Calculated properties

[HSE06] Si vacancy near the Al2O3/4H-SiC(0001) interface, SiC side of interface 2 between C-face 4H-SiC(000-1) and Al2O3, depth 4.0 Å, site with bonds to 4 C (remark: one site in one model; one charge is only metastable; the defect moves or rebonds away from this site; includes a wider rearrangement of the stack; involves a charge that breaks a bond of the interface's own; not converged with the cell's size; a broken-symmetry spin state; this method missed its lab check; includes rebonding): fixed-geometry -1 → -2 level above the valence-band edge of 4H-SiC = 1.87 eV, E_relax after vertical transition (-1 → -2) = 2.11 eV, fixed-geometry -2 → -1 level above the valence-band edge of 4H-SiC = 1.36 eV, ΔQ (-1/-2) = 18.6 amu^½ Å
[HSE06] interstitial O near SiO2 on the (0001)/(000-1) faces of 4H-SiC, model 3, 0.7 Å into the amorphous SiO2 from interface 1, the Si face, (0001), of 4H-SiC against SiO2, bonded to 1 C + 1 Si at charge +2, bonded to 2 Si at charge -2 (remark: one site in one model; one charge is only metastable; a charge may be bound only by the small cell; this method missed its lab check): fixed-geometry -1 → 0 level above the valence-band edge of 4H-SiC = 3.34 eV, E_relax after vertical transition (-1 → 0) = 0.25 eV, ΔQ (0/-1) = 1.0 amu^½ Å